Simulation summary

| Formula | Case | Theory | Remark | Result |
|---|---|---|---|---|
| amorphous SiO₂ with 4.1 OH/nm² | reaction O-H* + HfCp(NMe2)3 → O-Hf(C5H5)(NMe2)2* + HNMe2 (HfCp(NMe2)3 = (cyclopentadienyl)tris(dimethylamido)hafnium) at a full inhibitor layer of 1,2,4-triazole (bound by triazole + OH* → C2H2N3* + H2O; 3.4 per nm²), 1.45 nm² cell | HSE06-D3(BJ)//r2SCAN+rVV10 | not checked against measurements; from a constrained structure, not a true saddle; one patch of a glass that a learned potential made; the slab has a lower form | ΔE‡ relative to the separated reactants 0.88 eV; transition-state energy relative to the adsorbed state 1.78 eV; TS energy on the inhibited surface relative to that on the uninhibited surface, each at its best site 2.55 eV |
| amorphous Si₃N₄ with 4.3 NH₂ and 4.3 NH per 100 Å² of surface | reaction [C2F3O2]* + Mo(CO)6 → [C2F3O2]Mo(CO)5* + CO at a full inhibitor layer of CF3COOH (bound by CF3COOH + NH2* → C2O2F3* + NH3; 3.4 per nm²), 1.16 nm² cell | optB88-vdW//r2SCAN+rVV10 | not checked against measurements; its edge-sharing tetrahedra may be unusually reactive; one patch of a glass that a learned potential made; the slab has a lower form | ΔE‡ relative to the separated reactants 0.62 eV; transition-state energy relative to the adsorbed state 1.41 eV; reaction energy with the products still adsorbed, referenced to the separated reactants 0.43 eV; ΔEr for non-interacting reactants going to non-interacting products 0.44 eV |
| clean Ru(0001) | reaction [C6H15O3Si]* + HfCl4 → Cl* + [C6H15O3Si]HfCl3* at a full inhibitor layer of trimethoxy(propyl)silane (bound by Si(nPr)(OMe)3 → SiC6H15O3* + ½ H2; 1.9 per nm²), 1.57 nm² cell | rev-vdW-DF2//r2SCAN+rVV10 | not checked against measurements; from a constrained structure, not a true saddle | ΔE‡ relative to the separated reactants -0.21 eV; transition-state energy relative to the adsorbed state 0.55 eV |